According to PBE+D3(BJ), CdI2-type platinum diselenide (+1.6% biaxial strain in the (0001) plane) has a cell parameter a of 3.832 Å, a lattice parameter c of 4.716 Å, a density of 9.774 g cm⁻³, an average distance from each atom to its closest neighbor of 2.540 Å, a min. Pt–1NN distance of 2.540 Å and a maximum first-shell bond length around platinum of 2.540 Å. As measured, unstrained PtSe2 (P-3m1) has a density of 9.53 g/cm³. As measured, unstrained PtSe2 (trigonal, C6, P-3m1) has a = 3.724, c = 5.062 Å.
At the MACE-MPA-0 (machine-learned potential) level, Mg2Co3Ni3C2 [P-4m2] (+3% biaxial strain in the (001) plane) shows a volume of 11 Å³/atom.
At the AM05 level, Sn2Ge3C7 [P3m1] (remark: doubtful: it includes the strain energy of another functional's geometry) shows a heat of formation of 1.0 eV per atom.
At the r²SCAN level, TaNb3N4 [P-6m2] shows a calculated VBM–CBM gap of 0.0 eV.
According to r²SCAN, antiperovskite Cr3GaN has a volume of 11 Å³/atom.
At the PBEsol level, Sc3InN4 [C2/c] shows a volume of 12 Å³/atom.
At the PW91 level, TiBi2S6 [Fdd2] (+0.75% biaxial strain in the (001) plane) shows a calculated VBM–CBM gap of 1.2 eV.
According to vdW-DF, Hg3S2Te [P3m1] has an arithmetic mean of the Voigt and Reuss shear moduli of 9.46 GPa, a modulus of elasticity (Hill average) of 26.27 GPa, an elastic modulus C33 of 65.31 GPa, an elastic modulus C44 of 8.01 GPa, a transverse sound velocity v_t of the polycrystalline aggregate of 1.180 km/s and an elastic-constant Debye temperature T_D of 124.6 K.
According to PBE, BaCa3 [Fm-3m] (remark: doubtful) has an electronic density of states near the Fermi level (within about 0.2 eV) of 1.497 states/eV per atom and a mean magnitude of the group velocity on the Fermi surface of 2.086 10⁵ m/s.
At the PBEsol level, PtPdNi2 [I-4m2] shows a cell parameter a of 3.675 Å, a lattice parameter c of 7.542 Å, a density of 13.66 g cm⁻³ and an average distance from each atom to its closest neighbor of 2.599 Å.
According to revPBE+D3(BJ), MgAgZnSn [F-43m] has a volume of 19 Å³/atom.
According to vdW-DF-C09, Cd5S4Se [R3m] (at 6 GPa) has a CBM effective mass of 0.12 mₑ.
According to SevenNet-0 (machine-learned potential), YTaO2S2 [R-3m] (remark: without LO-TO splitting) has a highest Γ-point phonon frequency of 600 1/cm.
According to PBE+U, Mg8FeCoO10 [Cm] has a heat of formation of -2.7 eV per atom.
According to PET-OMAD-S (machine-learned potential), CuPt-ordered Ga2PAs [R3m] (+1% uniaxial strain along [11-20]) has a volume of 21 Å³/atom.
At the WC level, L12 Pt3In [Pm-3m] shows an electronic density of states near the Fermi level (within about 0.2 eV) of 0.784 states/eV per atom and a mean magnitude of the group velocity on the Fermi surface of 3.750 10⁵ m/s.
According to PBEsol, Sr2BiNbO6 [I4/m] has a calculated VBM–CBM gap of 2.1 eV.
At the PET-MAD-S 1.6 (machine-learned potential) level, NaCl-type niobium carbide (on the lattice of NbN) (remark: without LO-TO splitting) shows a highest Γ-point phonon frequency of 474 1/cm. When unstrained NbC (Fm-3m) is measured, the zone-centre TO phonon is 17 THz (zone-centre optical mode, TO and LO not distinguished).
At the LDA level, MoHfC2 [P-3m1] shows a volume of 11 Å³/atom.
At the MACE-MPA-0+D3(BJ) (machine-learned potential) level, CdHg2ZnTe4 [Pmm2] (+1.2% uniaxial strain along [001]) shows a volume of 33 Å³/atom.
According to PBE, Ti2N2O [Cmc2_1] (-1% uniaxial strain along [100]) has a calculated min. direct gap of 2.104 eV.
According to PET-OMAD-S (machine-learned potential), wurtzite magnesium telluride [P6_3mc] has an incompressibility of 36 GPa.
According to PBEsol, InAlPAs [Pmm2] (-2% uniaxial strain along [100]) has a cell parameter a of 3.986 Å, a length of lattice vector b of 4.096 Å, a lattice parameter c of 5.833 Å, a density of 4.320 g cm⁻³, an average distance from each atom to its closest neighbor of 2.442 Å and a min. As–1NN distance of 2.459 Å.
At the PBE level, In2ScAlN4 [Cm] shows a CBM effective mass of 0.18 mₑ.
At the HSE06@PBE level, InGaAlP3 [P3m1] (-1% biaxial strain in the (0001) plane) shows a calculated VBM–CBM gap of 1.9 eV.
At the rSCAN level, ScAlN2 [R-3m] shows a volume of 10 Å³/atom.
According to Stillinger-Weber (force field), HgZnSSe [R3m] (-1.2% uniaxial strain along [0001]) has a volume of 24 Å³/atom.
At the LAK level, EuIn2Al2 [Imm2] shows a volume of 25 Å³/atom.
At the PBE level, LuY2Ni3Sb3 [P3m1] (-2% uniaxial strain along [11-20]) (remark: doubtful: the gap is so narrow that the bands may be crossed or inverted) shows a calculated min. direct gap of 0.938 eV.
At the r²SCAN level, BaPbZr2O6 [P4/mmm] shows a heat of formation of -3.1 eV per atom.
According to PBEsol, Ga3AlAs4 [Amm2] (at 1.5 GPa) has a cell parameter a of 3.983 Å, a length of lattice vector b of 7.965 Å, a lattice parameter c of 11.25 Å, a density of 4.986 g cm⁻³, an average distance from each atom to its closest neighbor of 2.437 Å and an average nearest-neighbor distance at the 4-coordinate As site of 2.438 Å.
At the PET-OMAD-S (machine-learned potential) level, Zr3CN2 [P-3m1] shows an arithmetic mean of the Voigt and Reuss shear moduli of 144.1 GPa, a modulus of elasticity (Hill average) of 357.3 GPa, an elastic modulus C11 of 412.4 GPa, an elastic modulus C12 of 127.1 GPa, an elastic modulus C13 of 150.5 GPa and an elastic modulus C33 of 380.8 GPa.